Simulation summary

| formula | system | theory | remark | A_iso(²⁹Si) [MHz] | anisotropic ²⁹Si hyperfine constant b (A∥ = a + 2b) [MHz] |
|---|---|---|---|---|---|
| diamond cubic Si | C_i-Au_Si associate, charge -2, spin 1/2, about Cs symmetry, nucleus: Si with 1 C at 1.86 Å, 3 Si at 2.30 to 2.49 Å and 1 Au at 2.42 Å, 1.86 Å from the atom with the most spin | hybrid DFT (HSE06) | the isotropic part lacks core polarization | 33.0 | -0.73 |